Computed values

PBEsol gives Mn2Fe3Ni3 [P4mm] (remark: doubtful) a lattice constant a of 3.483 Å and a lattice constant c of 6.992 Å.

PET-MAD-S 1.6 (machine-learned potential) predicts that Sb$_{\mathrm{Se}}$ (site 1 of 6) in NbMo$_3$Se$_6$Te$_2$ [P1] (1/12 substitution) (remark: doubtful: it includes the strain energy of another functional's geometry) has a substitution energy of 1.59 eV.

PBEsol predicts that a nanosheet of NbGeTe$_4$ has a lattice constant a of 3.685 Å, a lattice constant b of 10.92 Å and a height between the outermost atoms of 7.325 Å.

HSE06 gives neutral Vac$_{\mathrm{Sn}}$ (4-fold site) in palladium tin antimonide Pd$_2$Sn$_4$Sb [R$\bar{3}$m] (28 atoms per supercell, pure elements as reference) (remark: doubtful: it includes the strain energy of another functional's geometry) a formation energy of 0.74 eV.

LDA gives Br$_{\mathrm{S}}$ (site 1 of 4) in hafnium zirconium niobium sulfide HfZrNb$_2$S$_8$ [C2/m] (1/16 substitution) (remark: doubtful: it includes the strain energy of another functional's geometry) a substitution energy of -0.39 eV.

PBEsol gives Y$_4$HfCN$_4$ [I4/m] a density of states within about 0.4 eV of the Fermi level of 0.137 states/eV per atom and an energy of mixing from Y4HfN5 and Y4HfC5 in the I4/m structure of -45.68 meV/atom.

MACE-MPA-0 (machine-learned potential) predicts that the (100) surface of ScNiSn [Pnma] (13.2 Å film) has a surface energy of 1.39 J/m².

LDA gives P$_{\mathrm{Te}}$ (site 1 of 2) in SnPtS$_3$Te [Cm] (1/4 substitution) (remark: doubtful: it includes the strain energy of another functional's geometry) a substitution energy of 0.52 eV.

HSE06 predicts that Mo$_{\mathrm{W}}$ (3-fold site) in niobium tungsten aluminum carbide Nb$_2$WAlC$_2$ [P3m1] (1/8 substitution) (remark: doubtful: the cells may differ in a second way, such as a distortion that only some of them made, so their differences needn't come from the stated change) has a substitution energy of -0.45 eV.

r2SCAN predicts that the platinum telluride Pt$_2$Te$_3$ [R$\bar{3}$m] has a density of states within about 0.4 eV of the Fermi level of 0.287 states/eV per atom.

PBEsol gives Ru substituting for Ta in LiBa3Ta2O9 [P-3m1] (1 in 6) a substitution energy of 5.14 eV.

r2SCAN+SOC predicts that the (101) surface of Ag2HgI4 [I-42m] (5.7 Å film) (remark: doubtful: it includes the strain energy of another functional's geometry) has a surface energy of 0.10 J/m².